1. O-vacancy complex with 2 N in place of 2 neighboring O, near the interface between amorphous SiO2 and the amorphous InGaZnO4 beneath it, at a depth of 1.2 Å in amorphous InGaZnO4 from interface 2: DFT (r2SCAN) (remark: one site in one model; one charge is only metastable; the glass itself may hold the carrier; the same calculation in HSE06 missed its lab check) 0/-2 CTL referenced to the VBM of amorphous InGaZnO4 2.07 eV, -1/-2 CTL referenced to the VBM of amorphous InGaZnO4 1.60 eV
2. interstitial hydrogen near the interface between amorphous Al2O3 and the underlying amorphous InGaZnO4, d = 6.5 Å from interface 2 into a-InGaZnO4, bonding: 1 O (q = +1), 2 Zn (q = -1): hybrid DFT (HSE06) (remark: one site in one model; one charge is only metastable; the glass itself may hold the carrier; this method missed its lab check) +1/-1 CTL referenced to the VBM of amorphous InGaZnO4 3.61 eV, trap level (+1/-1) below E_C of a-InGaZnO4 -0.99 eV, +1/-1 CTL referenced to the VBM of amorphous Al2O3 3.55 eV, trap level (+1/-1) below E_C of a-Al2O3 1.89 eV